Computed values

## a-Si2N2O with NH2, OH and NH surface densities of 1.7, 3.4 and 3.4 nm⁻², HfCl4 adsorbed on a full inhibitor layer of (dimethylamino)trimethylsilane (bound by SiMe3(NMe2) + H* → SiC3H9* + C2H7N; 2.5 per nm²), 1.18 nm² cell
HSE06-D3(BJ)//r²SCAN+rVV10 results
remark: not checked against measurements; one patch of a glass that a learned potential made; the slab has a lower form
non-dissociative adsorption energy (negative if bound): -0.68 eV

## OH-terminated amorphous HfO2 (6.7 OH nm⁻²), HfCl4 adsorbed on a full inhibitor layer of ethanethiol (bound by EtSH + OH* → C2H5S* + H2O; 3.3 per nm²), 1.19 nm² cell
r²SCAN+rVV10 results
remark: not checked against measurements; includes a rearrangement of the surface; one patch of a glass that a learned potential made
non-dissociative adsorption energy (negative if bound): -1.43 eV

## amorphous Al2O3 with 7.2 OH per nm², Mo(C6H6)2 adsorbed on a full inhibitor layer of acetic acid (bound by AcOH + OH* → C2H3O2* + H2O; 5.4 per nm²), less one molecule per cell,, 1.11 nm² cell
rev-vdW-DF2//r²SCAN+rVV10 results
remark: not checked against measurements; a structure isn't fully relaxed; one patch of a glass that a learned potential made; the reference layer relaxed to a lower form; the slab has a lower form
non-dissociative adsorption energy (negative if bound): -0.62 eV

## bare Ru(0001) slab, TiCl4 adsorbed on a full inhibitor layer of butanethiol (bound by BuSH → C4H9S* + ½ H2; 5.7 per nm²), 1.57 nm² cell
optB88-vdW//r²SCAN+rVV10 results
remark: not checked against measurements
non-dissociative adsorption energy (negative if bound): -0.77 eV

## OH-terminated amorphous SiO2 (4.1 OH nm⁻²), RuO4 adsorbed, 1.45 nm² cell
r²SCAN+rVV10 results
remark: not checked against measurements; one patch of a glass that a learned potential made; the slab has a lower form
non-dissociative adsorption energy (negative if bound): -0.64 eV

## bare W(110) slab, H2O adsorbed on a full inhibitor layer of hexanethiol (bound by HexSH → C6H13S* + ½ H2; 6.1 per nm²), 1.48 nm² cell
optB88-vdW//r²SCAN+rVV10 results
remark: r2SCAN+rVV10 missed its lab check on layers' densities and losses; includes a rearrangement of the surface; the reference surface relaxed to a lower form
non-dissociative adsorption energy (negative if bound): -0.12 eV

## bare Mo(110) slab, HfI4 adsorbed, 1.12 nm² cell
rev-vdW-DF2//r²SCAN+rVV10 results
remark: this method missed its lab check on desorption
non-dissociative adsorption energy (negative if bound): -5.21 eV

## β-Si3N4(0001) slab carrying 6.0 OH and 6.0 NH surface groups per nm², dichlorobis(cyclopentadienyl)hafnium adsorbed, 1.50 nm² cell
r²SCAN+rVV10 results
remark: not checked against measurements; the slab has a lower form
non-dissociative adsorption energy (negative if bound): -0.78 eV